First-principles data

formula; case; theory; remark; result
amorphous In-Ga-Zn oxide (In:Ga:Zn = 5:1:6); "O atom (bonded to 2 In and 2 Zn; 3.40 Å from the defect) at an O vacancy (charge +2; the missing O was bonded to 1 In and 3 Zn; nearest metals Zn at 2.2 Å, In at 2.3 Å, Zn at 2.3 Å, Zn at 2.9 Å and Zn at 3.7 Å)"; LAK on r2SCAN geometries; "such values missed their lab check; a learned potential made the glass; includes a lasting rearrangement of the glass"; NQCC C_Q for ¹⁷O 2.28 MHz
In-Ga-Zn oxide (amorphous, 2:1:2 metal atomic ratio); "O atom (bonded to 3 In; 3.89 Å from the defect) at an O vacancy with one H 3.2 Å away (charge -1; as H on metal; the missing O was bonded to 1 In, 1 Ga and 2 Zn; the metals nearest to the vacant site are Ga at 1.5 Å, In at 1.9 Å, Zn at 2.2 Å, In at 3.0 Å and In at 3.6 Å)"; LAK on r2SCAN geometries; "such values missed their lab check; a learned potential made the glass; metals trap two of the electrons, and in HSE06 such forms are almost never as stable as charge +1"; NQCC C_Q for ¹⁷O 4.40 MHz
In-Ga-Zn oxide (amorphous, 2:3:1 metal atomic ratio); "O atom (bonded to 1 In, 2 Ga and 1 Zn; 2.98 Å from the defect) at interstitial H (charge -1; as H on metal; nearest metals Ga at 1.6 Å, In at 2.0 Å, Zn at 3.0 Å, Ga at 3.1 Å and In at 3.5 Å)"; r²SCAN; "such values missed their lab check; a learned potential made the glass; usually not the lowest form at this charge; includes a lasting rearrangement of the glass"; "NQCC C_Q for ¹⁷O -3.64 MHz; quadrupolar asymmetry parameter η_Q 0.49"
amorphous indium gallium oxide with an atomic In:Ga ratio of 1:5; O atom (bonded to 2 In and 1 Ga at 1.84 to 2.23 Å), defect-free, quenched sample 6; r²SCAN; "such values missed their lab check; a learned potential made the glass"; "NQCC C_Q for ¹⁷O 6.09 MHz; quadrupolar asymmetry parameter η_Q 0.33"
amorphous indium zinc oxide with an atomic In:Zn ratio of 1:1; "O atom (bonded to 2 In and 2 Zn; 2.84 Å from the defect) at an O vacancy with one H 2.2 Å away (charge -1; as H on metal; the missing O was bonded to 2 In and 1 Zn; the metals nearest to the vacant site are Zn at 1.7 Å, In at 1.7 Å, In at 1.9 Å, Zn at 3.1 Å and Zn at 3.5 Å)"; HSE06 on r2SCAN geometries; "such values missed their lab check; a learned potential made the glass; it may ionize in a larger cell; metals trap two of the electrons, and in HSE06 such forms are almost never as stable as charge +1"; NQCC C_Q for ¹⁷O 1.52 MHz
amorphous gallium zinc oxide with an atomic Ga:Zn ratio of 2:1; O atom (bonded to 2 Ga and 1 Zn at 1.83 to 1.91 Å), defect-free, quenched sample 6; HSE06 on r2SCAN geometries; "such values missed their lab check; a learned potential made the glass"; NQCC C_Q for ¹⁷O 5.64 MHz
amorphous indium gallium oxide with an atomic In:Ga ratio of 1:2; "O atom (bonded to 2 In and 1 Ga; 2.56 Å from the defect) at interstitial H (charge +1; as a hydroxyl; nearest metals Ga at 2.4 Å, In at 2.6 Å, In at 2.7 Å, In at 3.0 Å and Ga at 3.1 Å)"; r²SCAN; "such values missed their lab check; a learned potential made the glass"; "NQCC C_Q for ¹⁷O 5.63 MHz; quadrupolar asymmetry parameter η_Q 0.10"
amorphous gallium zinc oxide with an atomic Ga:Zn ratio of 1:5; "O atom (bonded to 2 Ga and 1 Zn; 2.77 Å from the defect) at interstitial H (charge +1; as a hydroxyl; nearest metals Zn at 2.6 Å, Zn at 2.6 Å, Zn at 2.7 Å, Zn at 3.1 Å and Ga at 3.4 Å)"; HSE06 on r2SCAN geometries; "such values missed their lab check; a learned potential made the glass; includes a lasting rearrangement of the glass"; NQCC C_Q for ¹⁷O 5.24 MHz